Calculated properties

Formula	System	Theory	Remark	Enthalpy change of the reaction at 298 K [eV]
reaction MoCp(CO)2(NO)(g) + 11/3 O3(g) → Mo(s) + 7 CO2(g) + 5/2 H2(g) + 1/2 N2(g)	-	ωB97M(2) with measured sublimation enthalpies	the same calculation in ωB97M-V missed its lab check	-32.36
the reaction Ru(tmm)(CO)3(g) + 4 (CH3)2NNH2(g) → Ru(s) + 4 CH3NCH2(g) + 4 HCN(g) + 3 CO(g) + 7 H2(g)	tmm: trimethylenemethane	ωB97M(2) with measured sublimation enthalpies	the same calculation in ωB97M-V missed its lab check	6.81
reaction Rh(acac)(CO)2(g) + 21/2 O3(g) → Rh(s) + 4 CO2(g) + 3 CO(g) + 21/2 O2(g) + 7/2 H2O(g)	acac: acetylacetonate	ωB97M-V with measured sublimation enthalpies	this method missed its lab check	-41.51
the reaction IrF6(g) + 3/2 CH3OH(g) → Ir(s) + 3/2 CO(g) + 6 HF(g)	-	CCSD(T) with measured sublimation enthalpies	-	-6.48